First-principles data

Compound & Case & Method & Remark & Result \\
\hline
Ga-substituted wurtzite Al$_{0.75}$Sc$_{0.25}$N (8.33% cation-site substitution) & (0001) epitaxial film, -1% biaxial strain, alloy modeled by one Al$_{32}$Sc$_{12}$Ga$_4$N$_{48}$ SQS, polarization reversal of 48 formula units along the lowest path found without constraints & r²SCAN+rVV10 & not checked against measurements & switching barrier 86.9 meV per formula unit \\
ferroelectric Pca21-phase Hf$_{0.25}$Zr$_{0.75}$O$_2$ with uncompensated V_O (3.12% of O sites) & fully relaxed, one Zr$_{24}$Hf$_8$O$_{62}$ SQS, uniform shift-across (SA) switching path through Pbcm, O passing through the cation planes & r²SCAN & not checked against measurements & switching barrier 136.9 meV per formula unit; energy of the reversed state relative to the start, with the dopants left in place 3.7 meV per formula unit; spontaneous polarization (half the charge switched along c) 66.5 μC/cm² \\
polar orthorhombic (Pca21) HfO2 with Zr on 50% of the cation sites & stress-free, one quasi-random Hf16Zr16O64 cell, uniform polarization reversal with oxygen crossing the cation planes, through Pbcm & r²SCAN+rVV10 & not checked against measurements & switching barrier 147.9 meV per formula unit; energy of the reversed state relative to the start, with the dopants left in place 0.0 meV per formula unit; spontaneous polarization (half the charge switched along c) 67.3 μC/cm² \\
wurtzite AlN with Sc on 27.1% of the cation sites & (0001) film at -1% biaxial strain, one quasi-random Al35Sc13N48 cell, uniform polarization reversal through the layered hexagonal structure & GGA-PBEsol & not checked against measurements & switching barrier 303.5 meV per formula unit; energy of the reversed state relative to the start, with the dopants left in place 2.6 meV per formula unit \\
polar orthorhombic (Pca21) Hf0.5Zr0.5O2 with Mg on 3.12% of the cation sites and compensating vacancies on 1.56% of the O sites & (111) film at -1% biaxial strain, one quasi-random Zr16Hf15MgO63 cell, uniform polarization reversal with the polar and spacer layers swapping roles & GGA-PBEsol & not checked against measurements & switching barrier 53.8 meV per formula unit; energy of the reversed state relative to the start, with the dopants left in place 22.2 meV per formula unit; spontaneous polarization (half the charge switched along c) 52.2 μC/cm² \\
Zn-Si co-doped wurtzite AlN with 8.33% Zn and 8.33% Si on the cation sites & film orientation (0001), biaxial strain +3%, one Al$_{40}$Zn$_4$Si$_4$N$_{48}$ SQS, switching path: uniform, via layered hexagonal & HSE06 on r²SCAN+rVV10 geometries & not checked against measurements & switching barrier 249.5 meV per formula unit \\
w-GaN:(Mg,O) with Mg substituting 8.33% of cations and O substituting 8.33% of anions & cell relaxed to zero stress, single Ga$_{44}$Mg$_4$N$_{44}$O$_4$ SQS, all units switched together via the layered hexagonal phase & r²SCAN+rVV10 & not checked against measurements & switching barrier 412.1 meV per formula unit; energy of the reversed state relative to the start, with the dopants left in place 0.2 meV per formula unit \\
polar orthorhombic (Pca21) Hf$_{0.5}$Zr$_{0.5}$O$_2$ with Y on 6.25% of the cation sites and compensating vacancies on 1.56% of the O sites & Hf$_{15}$Zr$_{15}$Y$_2$O$_{63}$ SQS (one configuration), (111) film strained biaxially by +2%, collective polarization reversal with role reversal of polar and spacer layers & HSE06 on r²SCAN+rVV10 geometries & not checked against measurements & switching barrier 27.2 meV per formula unit \\
polar orthorhombic (Pca21) Hf$_{0.5}$Zr$_{0.5}$O$_2$ with B on 6.25% of the cation sites and compensating vacancies on 1.56% of the O sites & fully relaxed, one Hf$_{15}$Zr$_{15}$B$_2$O$_{63}$ SQS, uniform shift-across (SA) switching path through Pbcm, O passing through the cation planes & LDA & not checked against measurements & switching barrier 237.1 meV per formula unit; energy of the reversed state relative to the start, with the dopants left in place 19.2 meV per formula unit; spontaneous polarization (half the charge switched along c) 75.1 μC/cm² \\
ZrO$_2$ (polar orthorhombic, Pca2_1) with Ge on 6.25% of cation sites, dopants filling adjacent cation planes in turn, the planes perpendicular to the orthorhombic c axis of the polar phase & Zr$_{30}$Ge$_2$O$_{64}$ cell at zero stress, coherent polarization reversal via the tetragonal structure & LDA & not checked against measurements & switching barrier 7.0 meV per formula unit; energy of the reversed state relative to the start, with the dopants left in place 0.0 meV per formula unit; spontaneous polarization (half the charge switched along c) 47.2 μC/cm² \\
Pca2₁ HfO$_2$ with In on 12.5% and Nb on 12.5% of the cation sites & σ = 0, Hf$_{24}$In$_4$Nb$_4$O$_{64}$ SQS (one configuration), homogeneous P reversal through P4_2/nmc & r²SCAN+rVV10 & not checked against measurements; the tetragonal structure is no minimum here, so the path may pass by others & switching barrier 66.2 meV per formula unit; energy of the reversed state relative to the start, with the dopants left in place -0.3 meV per formula unit; spontaneous polarization (half the charge switched along c) 53.9 μC/cm² \\
polar orthorhombic (Pca21) HfO2 with Ca on 3.12% of the cation sites and compensating vacancies on 1.56% of the O sites & stress-free, one quasi-random Hf31CaO63 cell, uniform polarization reversal with the polar and spacer layers swapping roles & r²SCAN+rVV10 & not checked against measurements; another path to the same state is lower & switching barrier 101.6 meV per formula unit \\
polar orthorhombic (Pca21) ZrO2 with Si on 6.25% of the cation sites and uncompensated vacancies on 1.56% of the O sites & stress-free, one quasi-random Zr30Si2O63 cell, lowest unconstrained path found for polarization reversal in 32 formula units & r²SCAN+rVV10 & not checked against measurements; the saddle is unconfirmed; a path that begins at a vacancy wasn't tried & switching barrier 95.8 meV per formula unit \\
wurtzite AlN with Be on 4.17% of the cation sites and O on 4.17% of the anion sites & stress-free, one quasi-random Al46Be2N46O2 cell, uniform polarization reversal through the layered hexagonal structure & r²SCAN+rVV10 & not checked against measurements & switching barrier 227.1 meV per formula unit; energy of the reversed state relative to the start, with the dopants left in place 0.8 meV per formula unit; spontaneous polarization (half the charge switched along c) 134.4 μC/cm² \\
wurtzite GaN with Gd on 8.33% of the cation sites & (0001) film at 0% biaxial strain, one quasi-random Ga44Gd4N48 cell, lowest unconstrained path found for polarization reversal in 48 formula units & r²SCAN+rVV10 & not checked against measurements & switching barrier 100.1 meV per formula unit \\
polar orthorhombic (space group No. 29) Hf$_{0.5}$Zr$_{0.5}$O$_2$ co-substituted with La (6.25% of cation sites) and Ti (3.12% of cation sites) plus compensating O-site vacancies (1.56% of O sites) & no applied stress, one quasirandom Zr$_{15}$Hf$_{14}$La$_2$TiO$_{63}$ supercell, lowest-energy route found for polarity inversion of 32 f.u., path unconstrained & LDA & not checked against measurements & switching barrier 17.7 meV per formula unit \\
polar orthorhombic (Pca21) Hf0.5Zr0.5O2 with Y on 12.5% of the cation sites and compensating vacancies on 3.12% of the O sites & stress-free, one quasi-random Hf14Zr14Y4O62 cell, uniform polarization reversal with oxygen crossing the cation planes, through Pbcm & r²SCAN & not checked against measurements & switching barrier 175.2 meV per formula unit; energy of the reversed state relative to the start, with the dopants left in place 22.1 meV per formula unit; spontaneous polarization (half the charge switched along c) 71.0 μC/cm² \\
Ga-substituted wurtzite Al$_{0.75}$Sc$_{0.25}$N (16.7% cation-site substitution) & (0001) epitaxial film, -3% biaxial strain, alloy modeled by one Al$_{28}$Sc$_{12}$Ga$_8$N$_{48}$ SQS, polarization reversal of 48 formula units along the lowest path found without constraints & r²SCAN+rVV10 & not checked against measurements & switching barrier 94.5 meV per formula unit \\
polar orthorhombic (Pca21) ZrO$_2$ with Ce on 18.8% of the cation sites & no applied stress, one quasirandom Zr$_{26}$Ce$_6$O$_{64}$ supercell, lowest-energy route found for polarity inversion of 32 f.u., path unconstrained & GGA-PBEsol & not checked against measurements & switching barrier 5.7 meV per formula unit \\
polar orthorhombic (Pca21) HfO$_2$ with Si on 6.25% of the cation sites & fully relaxed, one Hf$_{30}$Si$_2$O$_{64}$ SQS, uniform shift-across (SA) switching path through Pbcm, O passing through the cation planes & r²SCAN & not checked against measurements & switching barrier 201.0 meV per formula unit; energy of the reversed state relative to the start, with the dopants left in place 0.1 meV per formula unit; spontaneous polarization (half the charge switched along c) 83.2 μC/cm² \\
polar orthorhombic (Pca21) HfO$_2$ with Ce on 6.25% of the cation sites & uniform cation-plane-crossing switching path through Pbcm (oxygen crosses), (111) film, ε$_{biax}$ = -2%, one quasirandom Hf$_{30}$Ce$_2$O$_{64}$ cell & r²SCAN+rVV10 & not checked against measurements & switching barrier 146.0 meV per formula unit; energy of the reversed state relative to the start, with the dopants left in place 5.8 meV per formula unit; spontaneous polarization (half the charge switched along c) 67.4 μC/cm²; spontaneous polarization (normal to the film) 40.2 μC/cm² \\
lanthanum-substituted HfO$_2$ in the ferroelectric o-phase (Pca21) with a cation doping level of 6.25%, a compensating vacancy concentration of 1.56% of O sites and sequential dopant filling of adjacent (001) cation layers & no applied stress, Hf$_{30}$La$_2$O$_{63}$ supercell, polarity inversion in 32 f.u. via the lowest-energy unconstrained route found & r²SCAN+rVV10 & not checked against measurements & switching barrier 50.5 meV per formula unit \\
polar orthorhombic (Pca21) HfO2 with Zr on 25% of the cation sites & stress-free, one quasi-random Hf24Zr8O64 cell, uniform polarization reversal through the tetragonal structure & LDA & not checked against measurements & switching barrier 67.4 meV per formula unit; energy of the reversed state relative to the start, with the dopants left in place -0.1 meV per formula unit; spontaneous polarization (half the charge switched along c) 56.8 μC/cm² \\
polar orthorhombic (Pca21) ZrO$_2$ with Sr on 3.12% of the cation sites and compensating vacancies on 1.56% of the O sites & (111) epitaxial film, +2% biaxial strain, alloy modeled by one Zr$_{31}$SrO$_{63}$ SQS, polarization reversal of 32 formula units along the lowest path found without constraints & r²SCAN+rVV10 & not checked against measurements & switching barrier 25.6 meV per formula unit \\
Y-substituted wurtzite Ga$_{0.75}$Sc$_{0.25}$N (16.7% cation-site substitution) & no applied stress, one quasirandom Ga$_{28}$Sc$_{12}$Y$_8$N$_{48}$ supercell, lowest-energy route found for polarity inversion of 48 f.u., path unconstrained & HSE06 on r²SCAN+rVV10 geometries & not checked against measurements & switching barrier 56.3 meV per formula unit \\
Zn-V co-doped wurtzite AlN with 8.33% Zn and 4.17% V on the cation sites & cell relaxed to zero stress, single Al$_{42}$Zn$_4$V$_2$N$_{48}$ SQS, all units switched together via the layered hexagonal phase & HSE06 on r²SCAN+rVV10 geometries & not checked against measurements & switching barrier 216.2 meV per formula unit \\
polar orthorhombic (Pca21) ZrO2 & (001) film at -2% biaxial strain, lowest unconstrained path found for polarization reversal in 32 formula units & r²SCAN & not checked against measurements; the path passes a structure below both polar states & switching barrier 27.8 meV per formula unit \\
In-substituted wurtzite Al$_{0.83}$Sc$_{0.17}$N (2.08% cation-site substitution) & no applied stress, one quasirandom Al$_{39}$Sc$_8$InN$_{48}$ supercell, lowest-energy route found for polarity inversion of 48 f.u., path unconstrained & HSE06 on r²SCAN+rVV10 geometries & not checked against measurements & switching barrier 78.3 meV per formula unit \\
polar orthorhombic (Pca21) ZrO$_2$ with Ce on 6.25% of the cation sites & (111) film, -2% biaxial strain, Zr$_{30}$Ce$_2$O$_{64}$ SQS cell, homogeneous polarization switching via the tetragonal phase & LDA & not checked against measurements & switching barrier 29.3 meV per formula unit; energy of the reversed state relative to the start, with the dopants left in place 7.8 meV per formula unit; spontaneous polarization (half the charge switched along c) 56.9 μC/cm² \\
Be-Sn co-doped wurtzite GaN with 16.7% Be and 16.7% Sn on the cation sites & no applied stress, one quasirandom Ga$_{32}$Be$_8$Sn$_8$N$_{48}$ supercell, lowest-energy route found for polarity inversion of 48 f.u., path unconstrained & LDA & not checked against measurements & switching barrier 101.9 meV per formula unit \\
wurtzite GaN with Sc on 33.3% of the cation sites & stress-free, one quasi-random Ga32Sc16N48 cell, lowest unconstrained path found for polarization reversal in 48 formula units & HSE06 on r²SCAN+rVV10 geometries & not checked against measurements & switching barrier 80.9 meV per formula unit \\
Mg-Nb co-doped wurtzite GaN with 33.3% Mg and 16.7% Nb on the cation sites & no applied stress, one quasirandom Ga$_{24}$Mg$_{16}$Nb$_8$N$_{48}$ supercell, lowest-energy route found for polarity inversion of 48 f.u., path unconstrained & GGA-PBEsol & not checked against measurements & switching barrier 53.1 meV per formula unit \\